Computed values

ScPdIn<sub>2</sub> intermetallic, (001) slab, with a thickness of about 11 Å, orientation given in the ordered crystal's own axes | PBEsol | work function Φ 4.03 eV
LaFe2PN (Cmcm), (100) surface, 3.7 Å film | HSE06 | work function Φ 3.24 eV
Pd<sub>8</sub>Al<sub>2</sub>Sb (palladium aluminum antimonide) (C2/m, no. 12), (100) slab, 19.8-Å-thick slab | HSE03 | work function Φ 4.52 eV
CrIr intermetallic (P4/mmm, no. 123), (101) slab, 6.4-Å-thick slab | WC (remark: doubtful) | work function Φ 5.16 eV